We ran r2SCAN ΔSCF on r2SCAN+rVV10 geometries on a surface Mo atom (bonded to 10 Mo, and to O and Si of the adsorbate; 0.1 Å above the adsorbate-free surface's top heavy atom) beside intact adsorbed Si(OEt)4 on bare Mo(110) (coverage 0.89 per nm²) (remark: its lab check passed, but had no case like this; partly dissociated, with a bond stretched by over 18%) and found that its binding energy Eb of the molybdenum 3d5/2 level with respect to the Fermi energy after calibration to one experimental line is 227.78 eV, its Mo 3d5/2 binding energy shift relative to the substrate peak is -0.11 eV, its Mo 3d5/2 BE shift from the substrate line (initial-state part only) is -0.04 eV and its screening component of the substrate-referenced molybdenum 3d5/2 binding-energy shift is -0.07 eV.